Within r²SCAN+rVV10 shifted to the HSE06 gap, C11H11N3O7 (space group P-1) is found to have a refractive index n at 49° from [100] (λ = 589 nm) of 1.49, a refractive index n at 43° from [100] (λ = 589 nm) of 1.80 and a n(589 nm) at 38° from the b axis of 1.87.